Simulation summary

| Compound | Symmetry | Method | Remark | Result |
|---|---|---|---|---|
| Fe₅Cs₂O₈ | P3m1, No. 156 | r2SCAN+rVV10 | - | maximum local moment m_max 3.66 μB; saturation magnetization 0.00 T; energy gain of the FM state over the most stable alternative spin configuration -288 meV per magnetic atom |
| Mo₂Ta₂K₃O₁₂ | P4mm, No. 99 | DFT (r2SCAN) | - | theoretical density 5.91 g cm⁻³; energy above the convex hull of competing phases 51 meV/atom; cohesive energy per atom 5.90 eV per atom; total density of states (TDOS) at EF 0.15 per eV per atom |
| zircon-type scandium arsenate | - | DFT (r2SCAN) | - | calculated energy gap 4.70 eV |
| BaRuH8 | I422 | DFT (r2SCAN) | - | theoretical density 3.93 g cm⁻³; energy above the convex hull of competing phases -26 meV/atom; cohesive energy per atom 3.03 eV per atom |
| MnAs₃ | Im3̄, No. 204 | DFT (r2SCAN) | - | theoretical density 5.61 g cm⁻³; energy above the convex hull of competing phases 61 meV/atom; cohesive energy per atom 3.12 eV per atom; total density of states (TDOS) at EF 0.40 per eV per atom |
| CsCuTe4 | P21/c | r2SCAN+rVV10 | - | formation energy from the elements -0.42 eV per atom |
| TiLi₂F₄ | Fd3̄m, No. 227 | r2SCAN+U | the magnetic order is undecided | magnetic moment 0.29 μB/atom |
| Y₂CH₂ | P3̄m1, No. 164 | DFT (PBE) | - | elastic shear modulus 66 GPa; E 161 GPa |